Simulation summary

According to G₀W₀@r2SCAN (with r2SCAN's spin-orbit coupling added), Mg₂GaSbTe₂ (space group P3m1) has a calculated direct QP gap (G₀W₀+SOC) of 1.09 eV and a calculated offset of the smallest direct gap above the band gap in G0W0 with SOC of 0.00 eV.
At the G₀W₀@r2SCAN (with r2SCAN's spin-orbit coupling added) level, inverse spinel magnesium orthostannate (space group Imma) shows a calculated direct QP gap (G₀W₀+SOC) of 5.49 eV and a calculated offset of the smallest direct gap above the band gap in G0W0 with SOC of 0.00 eV.
According to G₀W₀@r2SCAN (with r2SCAN's spin-orbit coupling added), alpha-strontium dibromide has a calculated direct QP gap (G₀W₀+SOC) of 6.80 eV and a calculated offset of the smallest direct gap above the band gap in G0W0 with SOC of 0.00 eV.